Computed values

* Hf4Sn2N3 in P-6m2: DFT (r2SCAN) formation enthalpy -1.23 eV per atom
* HgGaS2Cl in I-42d: r2SCAN+rVV10 formation enthalpy -0.70 eV per atom
* Si₂₉S in I4̄: DFT (r2SCAN) formation enthalpy 0.05 eV per atom
* Ni12Ge3Te2 in I-4m2: r2SCAN+rVV10 formation enthalpy -0.18 eV per atom
* Ba₃Sr₃Sc₂Ir₂O₁₂ in R32: DFT (r2SCAN) formation enthalpy -2.74 eV per atom
* Mg₈WO₄(SO₄)₇ in Cm: r2SCAN0 formation enthalpy -2.04 eV per atom
* titanium oxide (TiO₂) in C2/m: hybrid DFT (HSE06) formation enthalpy -3.18 eV per atom [lab value: TiO2 (phase not stated): formation enthalpy = -944.7 kJ/mol, or -3.264 eV/atom (298 K)]
* TlMg₆AlSn₈(BO₃)₁₆ in R3̄: DFT (r2SCAN) formation enthalpy -2.42 eV per atom
* nickel indium tantalum telluride (Ni₈In₄TaTe₈) in P6₃/mmc: r2SCAN+rVV10 formation enthalpy -0.25 eV per atom
* HgZn₁₁Ga₄S₁₆Cl₄ in P4̄: r2SCAN+rVV10 formation enthalpy -0.95 eV per atom
* aluminum rhodium oxide (Al₇RhO₁₂) in P1̄: hybrid DFT (HSE06) formation enthalpy -2.85 eV per atom
* La4Si2O8NF in P21: DFT (r2SCAN) formation enthalpy -3.38 eV per atom
* ZnCN₂ in R3̄m: hybrid DFT (HSE06) formation enthalpy -0.01 eV per atom
* nickel vanadium fluoride (NiV₂F₁₂) in R3̄: optB86b-vdW formation enthalpy -2.62 eV per atom
* magnesium tin nitride (MgSnN₂) in R3̄m: r2SCAN+rVV10 formation enthalpy -0.52 eV per atom
* Li₂Ca₂MgSn₂Te₆ in R3̄m: DFT (r2SCAN) formation enthalpy -1.07 eV per atom
* CsB₂C₄N in Amm2: r2SCAN+rVV10 formation enthalpy -0.50 eV per atom
* Ti2W3N5 in Cm: DFT (r2SCAN) formation enthalpy -1.01 eV per atom
* BiScO4 in P-1: r2SCAN+rVV10 formation enthalpy -2.20 eV per atom
* vacancy-ordered double perovskite Cs₂TeI₆: DFT (r2SCAN) formation enthalpy -0.95 eV per atom
* iron aluminum telluride (Fe₃AlTe₂) in P6₃/mmc: DFT (r2SCAN) formation enthalpy -0.11 eV per atom
* FePd₁₃ intermetallic in C2/m: DFT (r2SCAN) formation enthalpy 0.03 eV per atom
* tantalum aluminum boride (Ta₂AlB₆) in P6/mmm: DFT (PBEsol) formation enthalpy -0.50 eV per atom
* La13Nd6O28 in P-3m1: DFT (r2SCAN) formation enthalpy -3.58 eV per atom